DFT-r2SCAN gives an O vacancy with added 2 H near the interface of orthorhombic Hf0.5Zr0.5O2(100) on amorphous SiO2 (5.7 Å into the amorphous SiO2 from interface 1) (remark: one site in one model; includes a wider rearrangement of the stack; not checked against measurements) a binding energy (positive if bound) relative to 2 separate atoms of interstitial H 2.8 Å into the amorphous SiO2 (Fermi level at the VBM of orthorhombic Hf0.5Zr0.5O2) of -2.58 eV and a binding energy (positive if bound) relative to 2 separate atoms of interstitial H 2.8 Å into the amorphous SiO2 (Fermi level at mid-gap of orthorhombic Hf0.5Zr0.5O2) of 1.87 eV.